DFT results

When HfNi2Ru4Zn (Amm2) is calculated with GGA-PBEsol, the density of electronic states g(E) within roughly 0.2 eV on either side of the Fermi level is 0.921 states/eV per atom.
When Hf4ZrSnN8 (Amm2) (-2.4% uniaxial strain along [010]) is calculated with r2SCAN meta-GGA, the elastic strain energy is 12.76 meV atom⁻¹ and the σ (uniaxial, tension positive) is -14.22 GPa.